Simulation summary

Task: estimate the r²SCAN-D4/SMD//B3LYP-D4 result for the oxidation of the Si-Si bond in the silicon cluster model SiH(SiH3)F-SiH3 by aqueous H2O2/HF (+3 explicit H2O, [preassociated etchant] = 1 M, stepwise oxidation) (remark: this method missed its lab check; a structure keeps a stray imaginary mode).
Answer: Gibbs energy change ΔG for forming the prereaction complex from the separated reactants at 25 °C 21.7 kJ/mol

Q: What does rev-vdW-DF2 on r²SCAN+rVV10 geometries give for one N atom on free-standing graphene with a Stone-Wales defect (remark: barely checked against measurements; bonds of the sheet break open; new bonds form within the sheet)?
A: The E(adsorbed) − E(sheet) − ½E(N2), deepest site is 1.45 eV and the deepest-site energy referenced to an adatom on the defect-free sheet is -2.89 eV.

Q: What does HSE06 ΔSCF on r²SCAN+rVV10 geometries give for a C atom (in C4H12O4Ti; bonded to 3 H and O; one of 4 alike) of reacted Ti(OMe)4 (turned into C4H12ClO4Ti (with Cl from the slab, on Si)) on Si(100)-(2×1) with the dangling bond of every dimer atom saturated by one Cl (at a coverage of 0.85/nm²) (remark: not checked against measurements; other products may be lower)?
A: The core-level C 1s binding-energy shift (relative to C bonded to 3 H and O in gaseous Ti(OMe)4) is -0.12 eV.

Task: estimate the r²SCAN + T-matrix and Boltzmann transport result for Co on B's site in BN (F-43m) (neutral, 2 unpaired electrons, 1e20 defects/cm³) (remark: this method missed its lab check; leaves out scattering by the defect's spin or reorientation; rough, as its electronic state depends on the k-points; the force constants are rough).
Answer: lattice thermal conductivity at 300 K with defect scattering from the mass difference only 373 W m⁻¹ K⁻¹ and lattice thermal conductivity κ_L at 300 K including only the force-constant perturbation of the defect 359 W m⁻¹ K⁻¹

Task: estimate the HSE06 ΔSCF on r²SCAN geometries result for a Zn atom (neighbours O at 1.83, 1.85 and 1.94 Å; nearest metal Zn at 2.86 Å; 2.7 Å from the defect) at an O vacancy (charge +2; the missing O was bonded to 1 Ga and 3 Zn; nearest metals Zn at 2.3 Å, Zn at 2.4 Å, Zn at 2.7 Å, Ga at 3.0 Å and Ga at 3.5 Å) in a-GaZnO (Ga:Zn = 1:2) (remark: not checked against measurements; a learned potential made the glass; without the cell's charged background, about 0.2 eV higher per unit of positive charge).
Answer: Zn 2p binding energy relative to the average for zinc in the defect-free film 0.87 eV

Task: estimate the HSE result for Y on Al's site next to Zr on Al's site in wurtzite AlN (P63mc) (charge -1, spin 1, about Cs symmetry, nucleus: Y with 5 N at 2.18 to 2.87 Å, part of the defect, 2.89 Å from the atom with the most spin) (remark: hardly checked against measurements for such a metal; sensitive to the k-mesh; the orbital term is left out, and may be large; the isotropic part lacks core polarization).
Answer: ⁸⁹Y isotropic hyperfine coupling constant -9.09 MHz and Y-89 axial HFCC b (A∥ = a_iso + 2b) 2.45 MHz

Task: estimate the rev-vdW-DF2 result for an ordered monolayer of the amine C18H39N (R-NH2 → RNH2*, R = octadecyl) on clean RuO2(110) (areal density 5.1 nm⁻², 2-molecule supercell) (remark: this kind of calculation missed its lab check; r2SCAN+rVV10's magnetism here may be an artefact; such changes were mostly too negative; without spin, though the layer may be magnetic).
Answer: overlayer-induced change in work function ΔW -2.31 eV

Q: What does r²SCAN+rVV10 give for a surface Rh atom (bonded to 9 Rh, and to 2 C of the adsorbate; 0.2 Å above the adsorbate-free surface's top heavy atom) beside intact adsorbed CpH on pristine Rh(111) (at a coverage of 1.01/nm²)?
A: The length of the shortest rhodium–rhodium bond is 2.66 angstrom, the length of the longest rhodium–rhodium bond is 2.79 angstrom, the shortest Rh–C bond length to the adsorbate is 2.13 angstrom and the Rh-C bond length to adsorbate (max) is 2.24 angstrom.

Task: estimate the r²SCAN result for W substituting for Co at the coincidence interface of Si-terminated CoSi2(111) with β-Si3N4(0001) (1 solute per 0.49 nm², 4:1 surface unit cell match, twist angle 0°, Si3N4 strain -1.2% and -1.2%) (remark: not checked against measurements; an idealized interface, with no sites tried inside the Si3N4; depends on the coverage, as the cell is narrow).
Answer: segregation energy from its most stable form, off the lattice sites beside an empty Co site, in bulk CoSi2 (negative if bound) (most stable site) -1.18 eV

Q: What does r²SCAN give for a Ga atom (neighbours O at 1.89, 1.92, 2.09 and 2.09 Å; nearest metal Ga at 3.05 Å; 1.76 Å from the defect) with the most spin in its sphere at an O vacancy with one H 2.5 Å away (charge 0; as H on metal; the missing O was bonded to 3 Ga; the metals nearest to the vacant site are Ga at 1.8 Å, Ga at 1.8 Å, Ga at 2.5 Å, Ga at 3.1 Å and Ga at 3.4 Å) in non-crystalline Ga2O3 (remark: not checked against measurements; a learned potential made the glass; this method's Ga and In couplings were 30 to 70% too small in two measured radicals; the isotropic part lacks core polarization; this form is never the stable one in HSE06)?
A: The isotropic component of the ⁶⁹Ga hyperfine coupling tensor is 2699 MHz, the ⁶⁹Ga hyperfine tensor principal component with the smallest absolute value is 2638 MHz, the ⁶⁹Ga HFC tensor principal value of intermediate magnitude is 2641 MHz and the ⁶⁹Ga hyperfine principal value (largest in magnitude) is 2818 MHz.

Task: estimate the finite-field PBEsol result for those unreacted O-H bonds that were held in place (3 per cell) around the step O-H* + SiMe3Cl → O-SiMe2Cl* + CH4 on α-cristobalite SiO2(101) with 4.9 single silanols per nm² (1.6 nm² cell) (remark: not checked against measurements; the product may have lower forms; each bond is taken as a local mode).
Answer: integrated molar absorption coefficient summed over their IR stretching bands (after the step, field normal to the surface) 27 km/mol

Q: What does harmonic transition-state theory on RPBE//rev-vdW-DF2 give for the reaction Ta(N(CH3)2)4(NH)* + H* → Ta(N(CH3)2)3(NH)* + HN(CH3)2* on N-terminated ε-TaN(10-11)?
A: The log10 of the forward rate coefficient in s⁻¹ per surface site at 200 °C, for unit coverages of the reactants is -9.8, the log10 of the forward rate coefficient in s⁻¹ per surface site at 300 °C, for unit coverages of the reactants is -5.8, the log10 of the forward rate coefficient in s⁻¹ per surface site at 400 °C, for unit coverages of the reactants is -3.0 and the log10 of the reverse rate coefficient in s⁻¹ per surface site at 300 °C, for unit coverages of the reacting species is -21.1.